Computed values

[HSE06 ΔSCF on r2SCAN+rVV10 geometries] hydroxylated hexagonal La2O3(0001), with 10.0 OH per nm², Si atom (in Cl5Si2; bonded to 3 Cl and Si, and to O of the surface) of the adsorbed product of the step O-H* + Si2Cl6 → O-Si(SiCl3)Cl2* + HCl (SiCl3 = trichlorosilyl), coverage 0.83 per nm² (remark: not checked against measurements; one of several forms of this termination; the surface is metastable, as it has a lower form; the product may have lower forms; a little less sure, as it converged slowly): Si 2p3/2 XPS chemical shift referenced to the Si atom bonded to Si and 3 Cl in the free Si2Cl6 molecule = -3.07 eV
[HSE06 ΔSCF on r2SCAN+rVV10 geometries] pristine rutile TiO2(110), Si atom (in Cl3Si; bonded to 3 Cl, and to O of the surface) of the adsorbed product of the step Si2Cl6 → SiCl3* + SiCl3* (SiCl3 = trichlorosilyl), coverage 0.87 per nm² (remark: not checked against measurements; the product may have lower forms): Si 2p3/2 XPS chemical shift referenced to the Si atom bonded to Si and 3 Cl in the free Si2Cl6 molecule = -0.34 eV
[RPBE ΔSCF on r2SCAN+rVV10 geometries] Co(0001) (clean surface), Si atom (in C3H9Si; bonded to 3 C, and to 3 Co of the surface) of the adsorbed product of the step SiHMe3 → SiMe3* + H*, coverage 1.19 per nm² (remark: not checked against measurements; the product may have lower forms): core-level Si 2p3/2 binding-energy shift (relative to Si bonded to H and 3 C in gaseous SiHMe3, after adding the adsorbate-free surface's work function) = -1.64 eV
[PBEsol ΔSCF on r2SCAN+rVV10 geometries] α-cristobalite SiO2(101) with 4.9 single silanols per nm², Si atom (in a molecule with no bond to the surface; bonded to N and 3 C) of intact adsorbed SiMe3(NH2), coverage 0.61 per nm² (remark: not checked against measurements): core-level Si 2p3/2 binding-energy shift (relative to Si bonded to N and 3 C in gaseous SiMe3(NH2)) = 0.06 eV
[r2SCAN ΔSCF on r2SCAN+rVV10 geometries] fluorinated monoclinic HfO2(001) surface with 7.6 bridging F atoms per nm², Si atom (bonded to 4 H) of intact adsorbed SiH4, coverage 0.95 per nm² (remark: not checked against measurements; one of several forms of this termination; the surface is metastable, as it has a lower form): Si 2p3/2 chemical shift referenced to the silicon atom bonded to 4 H in the free SiH4 molecule = -0.27 eV, initial-state component of the Si 2p3/2 binding energy shift with respect to Si coordinated by 4 H atoms in gaseous SiH4 = 1.05 eV, final-state contribution to the Si 2p3/2 core-level shift relative to Si bonded to 4 H in gas-phase SiH4 = -1.32 eV
[r2SCAN ΔSCF on r2SCAN+rVV10 geometries] bare, distorted (100) surface of cubic TaN, Si atom (bonded to 2 H and 2 Cl, and to N of the surface) of intact adsorbed SiH2Cl2, coverage 0.65 per nm² (remark: not checked against measurements; the thin slab distorts; the surface is metastable, as it has a lower form; the slab is probably too thin, so it may be 0.4 eV off; at best metastable, as a reacted form is lower): vacuum-referenced Si 2p3/2 binding-energy shift (work function of the adsorbate-free surface added) vs. gas-phase SiH2Cl2 (Si bonded to 2 H and 2 Cl) = -3.39 eV, Si 2p3/2 core-level shift excluding final-state screening (vs. Si coordinated to 2 H and 2 Cl in SiH2Cl2 gas, adsorbate-free substrate work function added) = -0.77 eV, final-state (screening) part of the Si 2p3/2 shift (relative to Si bonded to 2 H and 2 Cl in gaseous SiH2Cl2, after adding the adsorbate-free surface's work function) = -2.62 eV
[HSE06 ΔSCF on r2SCAN+rVV10 geometries] clean InP(110), Si atom (in Cl3Si; bonded to 3 Cl, and to In of the surface) of the adsorbed product of the step Si2Cl6 → SiCl3* + SiCl3* (SiCl3 = trichlorosilyl), coverage 0.68 per nm² (remark: not checked against measurements; the product may have lower forms): Si 2p3/2 XPS chemical shift referenced to the Si atom bonded to Si and 3 Cl in the free Si2Cl6 molecule = -2.30 eV
[r2SCAN ΔSCF on r2SCAN+rVV10 geometries] bare β-Si3N4(10-10), Si atom (bonded to 2 H and 2 Cl) of intact adsorbed SiH2Cl2, coverage 0.76 per nm² (remark: not checked against measurements; at best metastable, as a reacted form is lower): Si 2p3/2 core-level shift relative to Si bonded to 2 H and 2 Cl in gas-phase SiH2Cl2 = -0.41 eV, initial-state term of the Si 2p3/2 BE shift against Si with bonds to 2 H and 2 Cl in SiH2Cl2 vapour = 1.07 eV, screening part of the silicon 2p3/2 core-level shift measured from Si with 2 H and 2 Cl bonded neighbours in SiH2Cl2 vapour = -1.48 eV